{"formula": "Pb3Ge3WO12", "sg": "R3", "xc": "GGA-PBEsol", "remark": "doubtful", "m_e* [m_0]": 2.43}
{"formula": "SrPbZrTiO6", "sg": "#216", "xc": "GGA-PBE", "remark": "doubtful", "m_e* [m_0]": 0.69}
{"formula": "lead mercury zinc sulfide Pb2HgZnS4", "sg": "#8", "xc": "r2SCAN+rVV10", "m_e* [m_0]": 0.27}
{"formula": "As3N5", "sg": "#44", "xc": "r2SCAN+rVV10", "m_e* [m_0]": 0.25}
{"formula": "NaCuH2O2", "sg": "#5", "xc": "GGA-PBEsol", "m_e* [m_0]": 1.08}
{"formula": "PbTiO2S", "sg": "#99", "case": "at 10 GPa", "xc": "PW91", "remark": "doubtful", "m_e* [m_0]": 0.77}
{"formula": "Ge3Si7", "sg": "Cm", "case": "+2.4% uniaxial strain along [100]", "xc": "GFN1-xTB (tight binding)", "m_e* [m_0]": 0.33}
{"formula": "β-Mg2SiO4", "case": "+1% uniaxial strain along [001], other dimensions held", "xc": "GGA-PBEsol", "m_e* [m_0]": 0.39}